Computed values

Mg2BeTeSe2 (Imm2) / G0W0 with spin-orbit coupling / calculated band gap 4.11 eV
Rb4CaP (P-3m1) / r²SCAN / formation energy -0.41 eV per atom